DFT results

| Formula | Symmetry | System | Method | Result |
|---|---|---|---|---|
| Hf2Ta3Al6 | Cmmm | on the lattice of Ta3W2Al6 | r2SCAN | avg. NN distance rNN 2.637 Å; mean Hf-site bond distance (CN = 13) 2.898 Å |
| BaNiO2 | P3121 | spins up-up-down | PBEsol | avg. NN distance rNN 2.064 Å |
| BiTeS | C2/m | (001) plane strained biaxially by +2%, remaining dimensions unchanged | PBEsol | avg. NN distance rNN 2.751 Å; smallest first-neighbour distance of sulfur 2.675 Å; longest S–neighbour distance in the first coordination sphere 3.013 Å |
| SmAuO3 | Pm-3m | at the lattice parameters of SmCuO3 | PBEsol | avg. NN distance rNN 2.041 Å; mean Au-site bond distance (CN = 6) 1.884 Å |
| AlB4N5 | I-4m2 | (100) plane strained biaxially by -1.5%, remaining dimensions unchanged | HSE06 | avg. NN distance rNN 1.587 Å; smallest first-neighbour distance of nitrogen 1.560 Å; longest N–neighbour distance in the first coordination sphere 1.583 Å |
| Ru2Co4Ag | R3m | at the lattice parameters of Ru2Co4Cu | PBEsol | avg. NN distance rNN 2.427 Å; mean Ag-site bond distance (CN = 12) 2.637 Å |
| Ag2GeS3 | Cmc21 | (100) plane strained biaxially by +2.4%, remaining dimensions unchanged | HSE06 | avg. NN distance rNN 2.335 Å; smallest first-neighbour distance of germanium 2.183 Å; longest Ge–neighbour distance in the first coordination sphere 2.380 Å |
| Ba2IrO4 | I4/mmm | (100) plane strained biaxially by +1.6%, remaining dimensions unchanged | r2SCAN | avg. NN distance rNN 2.244 Å; smallest first-neighbour distance of iridium 2.005 Å; longest Ir–neighbour distance in the first coordination sphere 2.071 Å |
| CsTaBr3 | P63/mmc | at the lattice parameters of CsTaCl3 | r2SCAN | avg. NN distance rNN 2.821 Å; mean Br-site bond distance (CN = 2) 2.687 Å |
| BaSrTiS4 | I4mm | at the lattice parameters of BaSrZrS4 | HSE06 | avg. NN distance rNN 2.644 Å; mean Ti-site bond distance (CN = 6) 2.462 Å |
| BaSr2CaMg4Co4Sn8 | I4/mmm | at the lattice parameters of BaSr2CaMg4Co4Ga8 | r2SCAN | avg. NN distance rNN 2.524 Å; mean Sn-site bond distance (CN = 2) 2.320 Å |
| V2Rh2In | I4/mmm | at the lattice parameters of Ta2Rh2In | r2SCAN | avg. NN distance rNN 2.695 Å; mean V-site bond distance (CN = 14) 2.878 Å |
| InGa6P7 | I-4m2 | (110) plane strained biaxially by +2%, remaining dimensions unchanged | HSE06 | avg. NN distance rNN 2.413 Å; smallest first-neighbour distance of gallium 2.398 Å; longest Ga–neighbour distance in the first coordination sphere 2.406 Å |
| CsCl-type FeSi | - | -1.5% uniaxial deformation along [001], cell otherwise fixed | r2SCAN | avg. NN distance rNN 2.349 Å; smallest first-neighbour distance of silicon 2.349 Å; longest Si–neighbour distance in the first coordination sphere 2.349 Å |
| YSc2InN | P4/mmm | (100) plane strained biaxially by +3%, remaining dimensions unchanged | r2SCAN | avg. NN distance rNN 2.504 Å; smallest first-neighbour distance of indium 3.238 Å; longest In–neighbour distance in the first coordination sphere 3.373 Å |
| CaZrSeO6 | P312 | +1.6% biaxial strain in the (11-20) plane, other dimensions held | HSE06 | avg. NN distance rNN 1.906 Å; smallest first-neighbour distance of oxygen 1.798 Å; longest O–neighbour distance in the first coordination sphere 1.805 Å |